Calculated properties

crystal & symmetry & case & method & remark & result \\
\hline
Rh (rhodium metal) & Fm-3m & [1-10] step on the (110) surface, stepped (5 5 -1) face without reconstruction, monolayer steps, 9.4 Å terrace width, mean of the 11-coordinate Rh atoms counting bonds up to 3.20 Å & PBEsol & - & displacement u_⊥ from the bulk lattice site (normal to the vicinal plane, positive outwards) 0.04 Å; mean signed deviation of bond lengths from their bulk values -0.4 %; mean energy of the filled d states (E_F set to zero) -2.98 eV \\
TaN (tantalum nitride) & P-62m & (10-11) slab, ε-phase structure, 17.1 Å slab, relaxed in the 1×1 cell, cut between atomic planes 0.53 Å apart, with N outermost on both sides, for the outermost N atom & r2SCAN & r2SCAN probably overstates the clean faces' magnetism & z − z_bulk (z along the outward surface normal) -0.11 Å; lateral displacement relative to the bulk-terminated position 0.10 Å; Bader charge -1.54 e; nearest N–Ta separation 1.97 Å \\
Pt & Fm-3m & A step (close-packed, with a square microfacet) on the (111) surface, unreconstructed, one layer high, from the vicinal (335) surface with terraces 8.8 Å wide, mean over the Pt atoms with 9 neighbours within 3.32 Å & PBEsol & - & displacement u_⊥ from the bulk lattice site (normal to the vicinal plane, positive outwards) 0.00 Å; mean signed deviation of bond lengths from their bulk values -0.7 %; mean energy of the filled d states (E_F set to zero) -2.84 eV \\
ZrN (zirconium nitride) & Fm-3m & (1 1 0) slab, 16.2 Å thick slab, relaxed (1×1) surface cell, cleaved between planes 1.62 Å apart, both surfaces terminated by Zr and N, N atom 1.51 Å below the topmost atom & r2SCAN & r2SCAN probably overstates the clean faces' magnetism & z − z_bulk (z along the outward surface normal) 0.06 Å; lateral displacement relative to the bulk-terminated position 0.00 Å; Bader charge -1.95 e; nearest N–Zr separation 2.214 Å; magnetic moment on the atom 0.00 μ_B \\
TiN & Fm-3m & A step (close-packed, with a square microfacet) on the Ti-ended (111) surface, unreconstructed, one layer high, from the vicinal (112) surface with terraces 6.9 Å wide, second lowest-energy edge termination in PBEsol at midway chemical potentials, whose least coordinated atom is Ti with 3 neighbours, with 0.33 more N atoms per period than the crystal and its terraces would have, for the N atom with 5 neighbours within 2.53 Å & PBEsol & - & displacement u_⊥ from the bulk lattice site (normal to the vicinal plane, positive outwards) 0.07 Å; mean signed deviation of bond lengths from their bulk values -1.4 % \\
Cu3Sn & Pmmn & (1 0 0) slab, D0a structure, axes b < c < a, 16.4 Å slab, relaxed in the 1×1 cell, cut between atomic planes 1.35 Å apart, with Cu and Sn outermost on one side and Cu on the other, on the side cut with Cu outermost, for the Sn atom 0.93 Å below the outermost atom & r2SCAN & - & z − z_bulk (z along the outward surface normal) 0.17 Å; lateral displacement relative to the bulk-terminated position 0.06 Å; Bader charge 0.25 e; nearest Sn–Cu separation 2.546 Å \\
RuO2 (ruthenium(IV) oxide) & P42/mnm & (1 1 0) slab, structure type: rutile, slab thickness: 15.8 Å, surface cell: 1×1 (relaxed), atomic plane spacing at cut: 0.70 Å, termination: O (both sides), atom: Ru, depth below outermost atom: 1.07 Å & r2SCAN & - & z − z_bulk (z along the outward surface normal) 0.10 Å; lateral displacement relative to the bulk-terminated position 0.00 Å; Bader charge 1.90 e; nearest Ru–O separation 1.889 Å \\
AlSb (aluminum antimonide) & F-43m & (1 0 0) slab, slab thickness 18.5 Å, surface cell 1×1, ions relaxed, plane spacing d = 1.54 Å at the cut, as-cut terminations Al and Sb, Al side, Al atom at depth 1.74 Å (outermost atom at 0) & r2SCAN & the clean faces are a reconstruction, which may need heat to form; may depend on the slab's thickness & z − z_bulk (z along the outward surface normal) 0.03 Å; lateral displacement relative to the bulk-terminated position 0.03 Å; Bader charge 1.42 e; nearest Al–Sb separation 2.687 Å \\
Co (cobalt) & P63/mmc & [0001] step on the (10-10) surface, average over 10-fold coordinated Co atoms (cutoff 2.92 Å) on the unreconstructed (6-1-50) vicinal surface, monolayer-high steps, 13.5 Å wide terraces with closely spaced top two planes, PBEsol minimum-energy edge termination with 7-fold coordinated Co as its least coordinated atom & PBEsol & - & displacement u_⊥ from the bulk lattice site (normal to the vicinal plane, positive outwards) 0.01 Å; mean signed deviation of bond lengths from their bulk values -0.5 %; mean energy of the filled d states (E_F set to zero) -2.13 eV; magnetic moment on the atom 1.65 μ_B \\
Mo2C (dimolybdenum carbide) & Pbcn & (0 0 1) slab, ζ-Fe2N-type structure, axes a < c < b, 15.6 Å slab, relaxed in the 1×1 cell, a cut that shares one atomic plane's atoms between the two sides, with C outermost on both sides, for the Mo atom 0.81 Å below the outermost atom & r2SCAN & - & z − z_bulk (z along the outward surface normal) -0.09 Å; lateral displacement relative to the bulk-terminated position 0.23 Å; Bader charge 0.62 e; nearest Mo–C separation 2.012 Å \\
C (carbon) & Fd-3m & (3 1 1) slab, C atom 0.30 Å beneath the top atom of a relaxed 1×1 slab, 18.2 Å thick, cleaved across a 0.80 Å interlayer gap & r2SCAN & - & z − z_bulk (z along the outward surface normal) -0.14 Å; lateral displacement relative to the bulk-terminated position 0.10 Å; Bader charge -0.13 e; nearest-neighbor C-C distance 1.341 Å \\
Ta (tantalum) & Im-3m & kink in a ledge lying along [001] on the (110) surface plane, vicinal model: unreconstructed (10 5 -1), interkink distance = 8.2 Å, terrace width = 7.0 Å, Ta site average for coordination 10 within 3.41 Å & PBEsol & - & displacement u_⊥ from the bulk lattice site (normal to the vicinal plane, positive outwards) -0.03 Å; mean signed deviation of bond lengths from their bulk values -1.1 %; mean energy of the filled d states (E_F set to zero) -1.62 eV \\